We ran r2SCAN on YTa2CrC4 (Cmcm) and found that its states at the Fermi level per eV per atom of its element (Y 4d) is 0.16, its states at the Fermi level per eV per atom of its element (Ta 5d) is 0.33, its states at the Fermi level per eV per atom of its element (Cr 3d) is 0.57 and its states at the Fermi level per eV per atom of its element (C 2p) is 0.13.
When monoclinic C$_{10}$H$_{12}$Cu$_{2}$N$_{10}$O$_{2}$ (No. 14) is calculated with r2SCAN+rVV10, the elastic constant (C44) is 9.8 GPa, the elastic constant (C55) is 17.3 GPa, the elastic constant (C66) is 6.4 GPa, the elastic constant (C15) is -7.6 GPa, the elastic constant (C25) is -1.2 GPa and the elastic constant (C35) is -14.8 GPa.
We ran r2SCAN+rVV10 on trigonal Gd$_{2}$SbI$_{2}$ (No. 164) and found that its interband ε2 (0.5 eV) is 0.25, its interband ε2 (0.75 eV) is 1.4, its interband ε2 (1 eV) is 4.3, its interband ε2 (1.25 eV) is 2.0, its interband ε2 (1.5 eV) is 0.72 and its interband ε2 (2 eV) is 7.9.
We ran r2SCAN on tetragonal Y$_{5}$AlGe$_{2}$ (No. 140) and found that its mean Bader basin volume (Y) is 19.5 Å³, its mean Bader basin volume (Al) is 44.4 Å³ and its mean Bader basin volume (Ge) is 32.6 Å³.
When triclinic C$_{13}$H$_{9}$Fe$_{2}$NO$_{6}$S (No. 2) is calculated with r2SCAN+rVV10, the formation energy is -0.34 eV per atom.
When tetragonal SrMnPdAs$_{2}$ (No. 119) is calculated with r2SCAN, the formation energy is -0.83 eV per atom.
When trigonal SrCaZn$_{2}$Ge$_{2}$ (No. 164) is calculated with r2SCAN, the formation energy is -0.63 eV per atom.
When monoclinic YScRh (No. 11) is calculated with r2SCAN, the mean Bader basin volume (Y) is 18.7 Å³, the mean Bader basin volume (Sc) is 12.4 Å³ and the mean Bader basin volume (Rh) is 36.6 Å³.